Simulation summary

1. HfMnRuRh (F-43m): DFT (PBEsol) net magnetic moment 1.04 μB/atom
2. TiFe4Au (F-43m): r²SCAN+rVV10 (remark: doubtful) net magnetic moment 1.47 μB/atom
3. CrO (chromous oxide) (P4₂/mmc): MS-B86bl (remark: not the ground state) net magnetic moment 1.71 μB/atom
4. Ni2BiPO7 (Cm), on the lattice of Ni2VPO7: DFT (PBEsol) net magnetic moment 0.36 μB/atom
5. MnGa2S4 (I-4), -1.5% biaxial strain in the (001) plane: rVV10+U net magnetic moment 0.71 μB/atom
6. CoO2 (R-3m): HISS net magnetic moment 0.33 μB/atom
7. MnCu₂SiSe₄ (I4̄2m), under biaxial strain of +0.8% in the (001) plane: r²SCAN+rVV10 net magnetic moment 0.62 μB/atom
8. AlB2-type manganese diboride, -0.75% uniaxial strain parallel to [11̄00]: EV93 net magnetic moment 0.00 μB/atom; vs experimental value: unstrained MnB2 (AlB2 type, P6/mmm): saturation moment per atom = 0.0833 μB (bulk magnetic measurements)